DFT results

* Y4CS3 [Cmmm, no. 65]: r²SCAN optical reflectivity R at 450 nm 21 %, optical reflectivity R at 550 nm 21 %, optical reflectivity R at 633 nm 18 %, optical reflectivity R at 650 nm 22 %
* NbIr3Al2 [P4/mmm, no. 123]: r²SCAN optical reflectivity R at 450 nm 48 %, optical reflectivity R at 550 nm 51 %, optical reflectivity R at 633 nm 48 %, optical reflectivity R at 650 nm 48 %
* Mg3Pt12Bi [P4/mmm, no. 123]: r²SCAN optical reflectivity R at 450 nm 59 %, optical reflectivity R at 550 nm 64 %, optical reflectivity R at 633 nm 64 %, optical reflectivity R at 650 nm 64 %
* ScCoGe [P-62m, no. 189]: r²SCAN optical reflectivity R at 450 nm 50 %, optical reflectivity R at 550 nm 47 %, optical reflectivity R at 633 nm 49 %, optical reflectivity R at 650 nm 49 %
* Sc4HfPd5 [P4/mmm, no. 123]: r²SCAN optical reflectivity R at 450 nm 20 %, optical reflectivity R at 550 nm 41 %, optical reflectivity R at 633 nm 59 %, optical reflectivity R at 650 nm 62 %
* La2Pd4CuGe3 [P-4m2, no. 115]: r²SCAN optical reflectivity R at 450 nm 45 %, optical reflectivity R at 550 nm 45 %, optical reflectivity R at 633 nm 50 %, optical reflectivity R at 650 nm 51 %
* Ca2Rh2B [C2/c, no. 15]: r²SCAN optical reflectivity R at 450 nm 43 %, optical reflectivity R at 550 nm 51 %, optical reflectivity R at 633 nm 52 %, optical reflectivity R at 650 nm 52 %
* CaAu8Ga4 [I4/mmm, no. 139]: r²SCAN optical reflectivity R at 450 nm 68 %, optical reflectivity R at 550 nm 72 %, optical reflectivity R at 633 nm 75 %, optical reflectivity R at 650 nm 76 %
* Sr4La2Bi3O2 [I4/mmm, no. 139]: r2SCAN+rVV10 optical reflectivity R at 450 nm 35 %, optical reflectivity R at 550 nm 36 %, optical reflectivity R at 633 nm 31 %, optical reflectivity R at 650 nm 31 %
* Li2MgPt2Si2 [R-3m, no. 166]: r²SCAN optical reflectivity R at 450 nm 52 %, optical reflectivity R at 550 nm 58 %, optical reflectivity R at 633 nm 65 %, optical reflectivity R at 650 nm 66 %
* Y2In [P63/mmc]: r²SCAN optical reflectivity R at 450 nm 42 %, optical reflectivity R at 550 nm 44 %, optical reflectivity R at 633 nm 48 %, optical reflectivity R at 650 nm 49 %
* MgMoRh2 [P4/mmm]: r²SCAN optical reflectivity R at 450 nm 60 %, optical reflectivity R at 550 nm 63 %, optical reflectivity R at 633 nm 62 %, optical reflectivity R at 650 nm 62 %
* Sr2Mg15Ag2 [R-3m, no. 166]: r²SCAN optical reflectivity R at 450 nm 78 %, optical reflectivity R at 550 nm 78 %, optical reflectivity R at 633 nm 78 %, optical reflectivity R at 650 nm 78 %
* SrNi4In6 [I-42m, no. 121]: r²SCAN optical reflectivity R at 450 nm 58 %, optical reflectivity R at 550 nm 57 %, optical reflectivity R at 633 nm 57 %, optical reflectivity R at 650 nm 57 %
* Ni2PdBi4 [C2/m, no. 12]: r²SCAN optical reflectivity R at 450 nm 57 %, optical reflectivity R at 550 nm 61 %, optical reflectivity R at 633 nm 64 %, optical reflectivity R at 650 nm 65 %
* Y3Rh2Au [P4/mmm, no. 123]: r²SCAN optical reflectivity R at 450 nm 34 %, optical reflectivity R at 550 nm 43 %, optical reflectivity R at 633 nm 56 %, optical reflectivity R at 650 nm 58 %
* NaAu2Ga4 [Pnma, no. 62]: r²SCAN optical reflectivity R at 450 nm 64 %, optical reflectivity R at 550 nm 64 %, optical reflectivity R at 633 nm 67 %, optical reflectivity R at 650 nm 68 %
* V2Co9Ni [P4/mmm, no. 123]: r²SCAN optical reflectivity R at 450 nm 65 %, optical reflectivity R at 550 nm 63 %, optical reflectivity R at 633 nm 67 %, optical reflectivity R at 650 nm 68 %
* LaGa5 [I4/mmm, no. 139]: r²SCAN optical reflectivity R at 450 nm 60 %, optical reflectivity R at 550 nm 60 %, optical reflectivity R at 633 nm 63 %, optical reflectivity R at 650 nm 63 %
* LaPd4In6 [P-6m2, no. 187]: r²SCAN optical reflectivity R at 450 nm 53 %, optical reflectivity R at 550 nm 60 %, optical reflectivity R at 633 nm 66 %, optical reflectivity R at 650 nm 67 %
* La4RhIr2 [C2/m, no. 12]: r²SCAN optical reflectivity R at 450 nm 44 %, optical reflectivity R at 550 nm 44 %, optical reflectivity R at 633 nm 46 %, optical reflectivity R at 650 nm 46 %
* Ba2IrSi [R3m, no. 160]: r2SCAN+rVV10 optical reflectivity R at 450 nm 41 %, optical reflectivity R at 550 nm 46 %, optical reflectivity R at 633 nm 46 %, optical reflectivity R at 650 nm 46 %
* Mg2In2Ga15 [R-3m, no. 166]: r²SCAN optical reflectivity R at 450 nm 83 %, optical reflectivity R at 550 nm 82 %, optical reflectivity R at 633 nm 83 %, optical reflectivity R at 650 nm 83 %
* Pd3Ag [Cmmm, no. 65]: r²SCAN optical reflectivity R at 450 nm 59 %, optical reflectivity R at 550 nm 64 %, optical reflectivity R at 633 nm 67 %, optical reflectivity R at 650 nm 67 %
* scandium trialuminide (ScAl3) [P6_3/mmc, no. 194]: r²SCAN optical reflectivity R at 450 nm 59 %, optical reflectivity R at 550 nm 61 %, optical reflectivity R at 633 nm 59 %, optical reflectivity R at 650 nm 58 %
* CaYGa3 [Cmcm, no. 63]: r²SCAN optical reflectivity R at 450 nm 39 %, optical reflectivity R at 550 nm 48 %, optical reflectivity R at 633 nm 51 %, optical reflectivity R at 650 nm 51 %
* Ba2ZnRuO6 [Fm-3m, no. 225]: r²SCAN optical reflectivity R at 450 nm 26 %, optical reflectivity R at 550 nm 24 %, optical reflectivity R at 633 nm 34 %, optical reflectivity R at 650 nm 34 %
* Sc2Sn3Bi [I41/amd]: r²SCAN optical reflectivity R at 450 nm 57 %, optical reflectivity R at 550 nm 56 %, optical reflectivity R at 633 nm 61 %, optical reflectivity R at 650 nm 61 %
* CaSc2Ga6 [P6/mmm, no. 191]: r²SCAN optical reflectivity R at 450 nm 56 %, optical reflectivity R at 550 nm 56 %, optical reflectivity R at 633 nm 56 %, optical reflectivity R at 650 nm 56 %
* Pd3PtCu4 [P4/mmm, no. 123]: r²SCAN optical reflectivity R at 450 nm 55 %, optical reflectivity R at 550 nm 57 %, optical reflectivity R at 633 nm 63 %, optical reflectivity R at 650 nm 63 %
* Sc6Cu5 [Immm, no. 71]: r²SCAN optical reflectivity R at 450 nm 33 %, optical reflectivity R at 550 nm 41 %, optical reflectivity R at 633 nm 50 %, optical reflectivity R at 650 nm 51 %
* TiVGeC [P-3m1, no. 164]: r²SCAN optical reflectivity R at 450 nm 46 %, optical reflectivity R at 550 nm 46 %, optical reflectivity R at 633 nm 49 %, optical reflectivity R at 650 nm 50 %